| Compound | Space group | Case | Theory | Remark | Substitution energy [eV] |
|---|---|---|---|---|---|
| MgGa2Se2Te2 | C2 | In-for-Mg substitution (InMg), 1 in every 5 substituted | LDA | doubtful: it includes the strain energy of another functional's geometry | 1.93 |